Within r²SCAN, Y2ScAl6 (P6/mmm, No. 191) is found to have an interband ε2 at 3 eV of 19 and an interband ε2 at 5 eV of 7.0.

CuBSeS (Cc, No. 9) was studied in r²SCAN, where its B0 equals 109 GPa.

Co2V2O5(SeO3)2 (P21/m) was studied in r2SCAN+U, where its mean Co Bader volume equals 9.3 Å³, its mean V Bader volume equals 7.4 Å³, its mean Se Bader volume equals 14.8 Å³ and its mean O Bader volume equals 14.4 Å³.

Within r2SCAN+rVV10, In4SnTe7 (Pmn21) is found to have a ratio of bulk modulus to shear modulus of 1.99, a speed of longitudinal sound waves of 2.36 km/s, a shear wave velocity of 1.29 km/s, a mean sound velocity vm of 1.44 km/s, a characteristic Debye temperature Θ of 128 K and a κ_min of 0.24 W m⁻¹ K⁻¹.

EuGe2VO7 (C2, No. 5) was studied in HSE, where its theoretical Eg equals 0.96 eV.

Ca4Cu2Al3 (C2/m, No. 12) was studied in r²SCAN (remark: metallic, and in good metals electrons carry most of the heat), where its ratio of bulk modulus to shear modulus equals 1.64, its speed of longitudinal sound waves equals 4.78 km/s, its shear wave velocity equals 2.77 km/s, its mean sound velocity vm equals 3.08 km/s, its characteristic Debye temperature Θ equals 317 K and its κ_min equals 0.69 W m⁻¹ K⁻¹.

Within r²SCAN, Ca2Ni16Zn (R3m, No. 160) (remark: metallic, and in good metals electrons carry most of the heat) is found to have a ratio of bulk modulus to shear modulus of 1.91, a speed of longitudinal sound waves of 5.81 km/s, a shear wave velocity of 3.23 km/s, a mean sound velocity vm of 3.59 km/s, a characteristic Debye temperature Θ of 461 K and a κ_min of 1.3 W m⁻¹ K⁻¹.

Zr3AuS (Cmcm) was studied in r²SCAN, where its N(EF) including spin-orbit coupling equals 0.85 per eV per atom.

Within r²SCAN, Ta8VGa2 (C2/m) is found to have an absorptive part ε2 of the interband dielectric function averaged from 800 to 2500 nm of 51.

Ba2In17 (R-3m, No. 166) was studied in r²SCAN, where its electric field gradient (EFG) Vzz at barium nuclei equals 1.05 ×10²¹ V/m², its electric field gradient asymmetry η at the barium nucleus equals 0.00, its unsigned quadrupole coupling constant (QCC) of Ba equals 6.00 MHz and its highest nuclear quadrupole resonance frequency of barium equals 3.00 MHz.

BiUSe4 (C2/m, No. 12) was studied in HSE, where its theoretical Eg equals 1.68 eV.

Within r2SCAN+rVV10, Sn3S (Pmm2) is found to have a mean Bader charge on tin atoms of 0.34 e and a mean Bader charge on sulfur atoms of -1.02 e.

olivine-type Ca2GeS4 was studied in r2SCAN+rVV10, where its B0 equals 46 GPa.

B19 ZrPd was studied in r²SCAN, where its interband ε2 at 0.5 eV equals 55, its interband ε2 at 0.75 eV equals 45, its interband ε2 at 1 eV equals 35, its interband ε2 at 1.25 eV equals 31, its interband ε2 at 1.5 eV equals 23 and its interband ε2 at 2 eV equals 12.

quaternary Heusler VCoRuSi was studied in HSE, where its theoretical direct band gap equals 1.00 eV.

Within r2SCAN+rVV10, TlCaTeBr (R3m, No. 160) is found to have an in-plane electron effective mass m*ab of 1.4 m₀ and a c-axis electron effective mass of 1.1 m₀.

BaSn (I41/amd, No. 141) was studied in r²SCAN, where its number of electrons in occupied 5p states per Ba atom equals 6.0, its occupied Ba 5p band center relative to the Fermi level equals -14.29 eV, its number of electrons in occupied 5s states per Sn atom equals 1.6, its occupied Sn 5s band center relative to the Fermi level equals -7.10 eV, its number of electrons in occupied 5p states per Sn atom equals 3.5 and its occupied Sn 5p band center relative to the Fermi level equals -1.78 eV.

BaCuAsS4 (I-4, No. 82) was studied in HSE, where its theoretical Eg equals 2.07 eV.

Y6Ag5Ge (Cmmm, No. 65) was studied in r²SCAN, where its spectral extent of optical hyperbolicity equals 0.00 eV and its absorptive part ε2 of the interband dielectric function averaged from 800 to 2500 nm equals 31.

Within r²SCAN, ordered ScMg1.5Zn1.5 (Pm, No. 6) is found to have a reflectivity at 450 nm of 52 %, a reflectivity at 550 nm of 55 %, a reflectivity at 633 nm of 59 % and a reflectivity at 650 nm of 60 %.

MgZrRuRh (F-43m, No. 216) was studied in r²SCAN (remark: metallic, and in good metals electrons carry most of the heat), where its Wiedemann–Franz electronic thermal conductivity at 300 K equals 73 W m⁻¹ K⁻¹, its ratio of bulk modulus to shear modulus equals 2.24, its speed of longitudinal sound waves equals 5.61 km/s, its shear wave velocity equals 2.97 km/s, its mean sound velocity vm equals 3.32 km/s, its characteristic Debye temperature Θ equals 391 K and its κ_min equals 1.0 W m⁻¹ K⁻¹.

Within r²SCAN, ordered Rb0.5Li0.5ReO4 (C2/m, No. 12) is found to have an electric field gradient (EFG) Vzz at rubidium nuclei of 5.57 ×10²¹ V/m², an electric field gradient asymmetry η at the rubidium nucleus of 0.58, an unsigned quadrupole coupling constant (QCC) of Rb of 18.0 MHz, a highest nuclear quadrupole resonance frequency of rubidium of 9.48 MHz, an electric field gradient (EFG) Vzz at lithium nuclei of 0.27 ×10²¹ V/m² and an electric field gradient asymmetry η at the lithium nucleus of 0.24.

Within HSE, La3IrSi3 (C2/m, No. 12) is found to have a theoretical Eg of 0.00 eV.

La2HfIr4Si3 (P-4m2, No. 115) was studied in r²SCAN, where its interband ε2 at 0.5 eV equals 32, its interband ε2 at 0.75 eV equals 31, its interband ε2 at 1 eV equals 27, its interband ε2 at 1.25 eV equals 20, its interband ε2 at 1.5 eV equals 17 and its interband ε2 at 2 eV equals 13.